Simulation summary

We ran GGA-PBEsol on diffusion of Al along the fcc Rh Σ5 (310)[001] symmetric tilt GB (remark: the same calculation in r2SCAN missed its lab check; may depend on the cell's width) and found that its Q = E_f + E_m along [001] (E_f = 0 if no defect must form) is 2.29 eV, its minimum activation energy over directions, referenced to bulk diffusion is -1.52 eV and its minimum Q_gb plus segregation energy, relative to lattice diffusion is -1.73 eV. We ran RPBE on tantalum interfacial diffusion at the coincidence-lattice interface of Mo(110) against Si3N4(0001) in its β phase (coincidence-site match of 15:2 surface cells, θ = 19.5°, Si3N4 strain 3.6%, 1.5%) (remark: the same calculation in r2SCAN missed its lab check; an idealized interface) and found that its Q = E_f + E_m along [-111] (E_f = 0 if no defect must form) is 3.69 eV, its Q = E_f + E_m along [1-12] (E_f = 0 if no defect must form) is 3.69 eV, its minimum activation energy over directions, referenced to bulk diffusion is -0.33 eV and its minimum Q_gb plus segregation energy, relative to lattice diffusion is -0.69 eV. We ran GGA-PBEsol on lattice diffusion of Ga in fcc Cu (remark: the same calculation in r2SCAN missed its lab check) and found that its overall diffusion activation energy (migration plus any defect formation) is 1.97 eV. We ran RPBE on Sc diffusion along the coincidence interface of Rh(111) with Ti-terminated TiN(111) (matched at 16:13 surface cells, rotated by 13.9°, TiN strained by -0.4% and -0.4%) (remark: the same calculation in r2SCAN missed its lab check; an idealized interface; metastable, as the host can rebuild around the defect) and found that its Q = E_f + E_m along [-101] (E_f = 0 if no defect must form) is 2.92 eV, its Q = E_f + E_m along [1-21] (E_f = 0 if no defect must form) is 2.92 eV, its minimum activation energy over directions, referenced to bulk diffusion is -0.33 eV and its minimum Q_gb plus segregation energy, relative to lattice diffusion is -0.38 eV. When B diffusion along the coincidence interface of Ru(0001) with Ta-terminated WC-type TaN(0001) (coincidence-site match of 16:13 surface cells, θ = 13.9°, TaN strain 2.2%, 2.2%) is calculated with r²SCAN (remark: this method missed its lab check; an idealized interface), the Q = E_f + E_m along [2-1-10] (E_f = 0 if no defect must form) is 2.75 eV, the Q = E_f + E_m along [01-10] (E_f = 0 if no defect must form) is 2.75 eV, the minimum activation energy over directions, referenced to bulk diffusion is 1.00 eV and the minimum Q_gb plus segregation energy, relative to lattice diffusion is -0.74 eV. When H diffusion in bulk fcc Ir is calculated with GGA-PBEsol (remark: the same calculation in r2SCAN missed its lab check), the overall diffusion activation energy (migration plus any defect formation) is 0.43 eV. We ran RPBE on Mg diffusion along the symmetrical [1-10] tilt boundary (Σ = 3, (112) boundary plane) in face-centred cubic Al (remark: the same calculation in r2SCAN missed its lab check) and found that its Q = E_f + E_m along [1-10] (E_f = 0 if no defect must form) is 0.84 eV and its Q = E_f + E_m along [11-1] (E_f = 0 if no defect must form) is 1.12 eV. When diffusive transport of ruthenium in the bulk of molybdenum is calculated with RPBE (remark: the same calculation in r2SCAN missed its lab check), the overall diffusion activation energy (migration plus any defect formation) is 3.50 eV. When silicon interfacial diffusion at the coincidence-lattice interface of Rh(111) against Si3N4(0001) in its β phase (coincidence-site match of 25:3 surface cells, θ = 30°, Si3N4 strain 2%, 2%) is calculated with RPBE (remark: the same calculation in r2SCAN missed its lab check; an idealized interface), the Q = E_f + E_m along [-101] (E_f = 0 if no defect must form) is 2.37 eV, the Q = E_f + E_m along [1-21] (E_f = 0 if no defect must form) is 2.37 eV, the minimum activation energy over directions, referenced to bulk diffusion is -0.25 eV and the minimum Q_gb plus segregation energy, relative to lattice diffusion is -1.08 eV. We ran r²SCAN on interphase-boundary diffusion of Ag along coincidence-matched Cu(111)/N-terminated WC-prototype TaN(0001) (coincidence-site match of 4:3 surface cells, θ = 30°, TaN strain -0.6%, -0.6%) (remark: this method missed its lab check; an idealized interface) and found that its Q = E_f + E_m along [-101] (E_f = 0 if no defect must form) is 1.17 eV, its Q = E_f + E_m along [1-21] (E_f = 0 if no defect must form) is 1.17 eV, its minimum activation energy over directions, referenced to bulk diffusion is -0.63 eV and its minimum Q_gb plus segregation energy, relative to lattice diffusion is -0.67 eV. When C diffusion along the Σ5 (210)[001] symmetric tilt grain boundary in fcc Ag is calculated with RPBE (remark: the same calculation in r2SCAN missed its lab check), the Q = E_f + E_m along [001] (E_f = 0 if no defect must form) is 0.26 eV, the Q = E_f + E_m along [1-20] (E_f = 0 if no defect must form) is 0.31 eV, the minimum activation energy over directions, referenced to bulk diffusion is -0.45 eV and the minimum Q_gb plus segregation energy, relative to lattice diffusion is -0.64 eV. We ran RPBE+D4 on F diffusion along the coincidence interface of Rh(111) with two sheets of graphene (matched at 13:16 surface cells, rotated by 13.9°, graphene strained by -1.6% and -1.6%) (remark: the same calculation in r2SCAN missed its lab check; an idealized interface; its electronic state is unsure; its dispersion energy is unsure) and found that its Q = E_f + E_m along [-101] (E_f = 0 if no defect must form) is 0.45 eV, its Q = E_f + E_m along [1-21] (E_f = 0 if no defect must form) is 0.45 eV, its minimum activation energy over directions, referenced to bulk diffusion is -2.14 eV and its minimum Q_gb plus segregation energy, relative to lattice diffusion is -5.57 eV. We ran RPBE on interphase-boundary diffusion of C along coincidence-matched Rh(111)/Ta-terminated WC-prototype TaN(0001) (coincidence-site match of 16:13 surface cells, θ = 13.9°, TaN strain 1.5%, 1.5%) (remark: the same calculation in r2SCAN missed its lab check; an idealized interface; metastable, as the host can rebuild around the defect) and found that its Q = E_f + E_m along [-101] (E_f = 0 if no defect must form) is 1.93 eV, its Q = E_f + E_m along [1-21] (E_f = 0 if no defect must form) is 1.93 eV, its minimum activation energy over directions, referenced to bulk diffusion is 0.39 eV and its minimum Q_gb plus segregation energy, relative to lattice diffusion is -0.29 eV. When In diffusion in bulk hcp Ru is calculated with RPBE (remark: the same calculation in r2SCAN missed its lab check), the overall diffusion activation energy (migration plus any defect formation) is 4.43 eV. When interphase-boundary diffusion of Cl along coincidence-matched Mo(110)/Ta-terminated WC-prototype TaN(0001) (coincidence-site match of 15:14 surface cells, θ = 0.4°, TaN strain 1.4%, -0.7%) is calculated with GGA-PBEsol (remark: the same calculation in r2SCAN missed its lab check; an idealized interface), the Q = E_f + E_m along [-111] (E_f = 0 if no defect must form) is 3.19 eV, the Q = E_f + E_m along [1-12] (E_f = 0 if no defect must form) is 3.04 eV, the minimum activation energy over directions, referenced to bulk diffusion is -0.12 eV and the minimum Q_gb plus segregation energy, relative to lattice diffusion is -0.52 eV. When Al diffusion along the coincidence interface of Cu(111) with two sheets of graphene (matched at 12:13 surface cells, rotated by 16.1°, graphene strained by -1.5% and -1.5%) is calculated with r2SCAN+rVV10 (remark: the same calculation in r2SCAN missed its lab check; an idealized interface), the Q = E_f + E_m along [-101] (E_f = 0 if no defect must form) is 1.70 eV, the Q = E_f + E_m along [1-21] (E_f = 0 if no defect must form) is 1.70 eV, the minimum activation energy over directions, referenced to bulk diffusion is -0.30 eV and the minimum Q_gb plus segregation energy, relative to lattice diffusion is -0.39 eV.